crystal	space group	case	functional	result	measured
L12 Fe₃Ge	-	Nb incorporated on the Fe sublattice (Nb(Fe)), 1 in 24	r2SCAN meta-GGA	mean density of states in a window of roughly ±0.4 eV centred on EF 0.445 states/eV per atom; DOS spin polarization near EF -10.32 %; net μ_spin per cell 59.83 μB; largest on-site spin moment 2.828 μB	-
Nb₂W₂S₇Te	P1, triclinic	neutral vacancy on the S sublattice (V(S)) (site 1 of 7), 24-atom cell	r2SCAN+D3(BJ)	mean density of states in a window of roughly ±0.4 eV centred on EF 0.332 states/eV per atom	-
Sr3CaS4	P4/mmm	(110) surface, 14.7 Å film	DFT (PBEsol)	calculated lowest direct bandgap 2.300 eV	-
Co₃Pd₃Ni	R3m, rhombohedral	-	r2SCAN meta-GGA	V/N 13 Å³ per atom	-
Ca₂Pt₃Sn	R3̄m, rhombohedral	Au incorporated on the Pt sublattice (Au(Pt)), 1 in 12	r2SCAN-L	mean density of states in a window of roughly ±0.4 eV centred on EF 0.439 states/eV per atom	-
KTlSe3	Cmc21	-	DFT (PBEsol)	V/N 28 Å³ per atom	-
spinel titanium disulphide	-	Si incorporated on the Ti sublattice (Si(Ti)), 1 in 16	r2SCANh	calculated largest eigenvalue gap in the neighborhood of the Fermi level 0.324 eV; calculated E_LUMO − E_HOMO 0.324 eV	undoped TiS2 (P-3m1): band gap 0.2 eV (approximate, degenerate semiconductor)
TiTaW	P3m1, trigonal	(112̄0) face, 9.0 Å film	DFT (PBEsol)	surface energy per unit area 2.6 J/m²	-